We ran PET-OMat-S (machine-learned potential) on B2 ScRu and found that its shear modulus (Hill average) is 44.41 GPa, its Young's modulus (Hill average) is 120.2 GPa, its elastic constant C11 is 214.1 GPa, its elastic constant C12 is 98.25 GPa, its elastic constant C44 is 37.14 GPa and its Poisson's ratio (Hill average) is 0.354. Measurements on it find a Young's modulus of 155 GPa (B2).

When Hg$_{4}$SSe$_{2}$Te (P3m1) is calculated with GGA-PBE, the shear modulus (Hill average) is 13.00 GPa, the Young's modulus (Hill average) is 35.24 GPa, the elastic constant C11 is 58.42 GPa, the elastic constant C12 is 34.70 GPa, the elastic constant C13 is 27.44 GPa and the elastic constant C33 is 70.27 GPa.

We ran SevenNet-0 (machine-learned potential) on Pb3HfTi2O9 (P4mm) (remark: doubtful: it relaxed to a cell whose proportions differ from the given one's by over 8%) and found that its shear modulus (Hill average) is 32.58 GPa, its Young's modulus (Hill average) is 83.24 GPa, its elastic constant C11 is 197.9 GPa, its elastic constant C12 is 83.16 GPa, its elastic constant C13 is 61.71 GPa and its elastic constant C33 is 39.36 GPa.

We ran PET-MAD-S 1.6 (machine-learned potential) on trigonal SSeSn3Te (P3m1, trigonal) and found that its shear modulus (Hill average) is 16.22 GPa, its Young's modulus (Hill average) is 41.24 GPa, its elastic constant C11 is 70.87 GPa, its elastic constant C12 is 23.62 GPa, its elastic constant C13 is 23.66 GPa and its elastic constant C33 is 25.81 GPa.

When MoCrO$_{3}$S$_{3}$ (Pm) is calculated with PET-OMAD-S+D3(BJ) (machine-learned potential), the shear modulus (Hill average) is 5.51 GPa, the Young's modulus (Hill average) is 14.30 GPa and the Poisson's ratio (Hill average) is 0.297.

When CdBe$_{4}$Se$_{5}$ (I$\bar{4}$m2) is calculated with SevenNet-0+D3(BJ) (machine-learned potential), the shear modulus (Hill average) is 25.66 GPa, the Young's modulus (Hill average) is 68.27 GPa, the elastic constant C11 is 113.2 GPa, the elastic constant C12 is 31.95 GPa, the elastic constant C13 is 53.62 GPa and the elastic constant C33 is 99.09 GPa.

We ran rVV10 on WSeTe (P6$_{3}$mc) and found that its shear modulus (Hill average) is 31.95 GPa, its Young's modulus (Hill average) is 78.03 GPa, its elastic constant C11 is 147.1 GPa, its elastic constant C12 is 30.07 GPa and its elastic constant C13 is 14.64 GPa.

When Pb$_{3}$Zn$_{2}$S$_{3}$Se$_{2}$ (Cm) is calculated with PET-OMat-S (machine-learned potential), the shear modulus (Hill average) is 11.63 GPa, the Young's modulus (Hill average) is 31.04 GPa, the Poisson's ratio (Hill average) is 0.334, the longitudinal speed of sound in a polycrystal is 2.805 km/s, the transverse speed of sound in a polycrystal is 1.400 km/s and the elastic Debye temperature is 153.7 K.

When SnSrTi$_{2}$O$_{6}$ (P4/mmm) is calculated with GGA-PBE, the shear modulus (Hill average) is 96.12 GPa, the Young's modulus (Hill average) is 243.3 GPa, the elastic constant C11 is 300.9 GPa, the elastic constant C12 is 108.8 GPa and the elastic constant C13 is 109.3 GPa.

We ran PET-OMat-S (machine-learned potential) on NiCdIn$_{8}$ (C222) and found that its shear modulus (Hill average) is 5.58 GPa, its Young's modulus (Hill average) is 15.99 GPa, its Poisson's ratio (Hill average) is 0.431, its longitudinal speed of sound in a polycrystal is 2.559 km/s, its transverse speed of sound in a polycrystal is 0.888 km/s and its elastic Debye temperature is 102.1 K.

We ran GGA-PBE on Y$_{2}$GeSiO$_{7}$ (Cm) and found that its shear modulus (Hill average) is 52.16 GPa, its Young's modulus (Hill average) is 137.8 GPa, its Poisson's ratio (Hill average) is 0.321, its longitudinal speed of sound in a polycrystal is 6.827 km/s and its transverse speed of sound in a polycrystal is 3.507 km/s.

We ran PET-OMat-S (machine-learned potential) on In$_{3}$Al$_{3}$N$_{5}$P (P3m1) and found that its shear modulus (Hill average) is 53.86 GPa, its Young's modulus (Hill average) is 141.7 GPa, its elastic constant C11 is 188.2 GPa, its elastic constant C12 is 84.24 GPa, its elastic constant C13 is 93.15 GPa and its elastic constant C33 is 241.1 GPa.